Sc5Pd4Au [P4/mmm] was studied in DFT (PBEsol), where its DOS within ~0.2 eV of EF equals 0.712 states/eV per atom, its shear modulus (VRH average) equals 44.97 GPa, its modulus of elasticity (Hill average) equals 120.2 GPa, its C11 equals 178.6 GPa, its C12 equals 92.02 GPa and its C13 equals 96.89 GPa.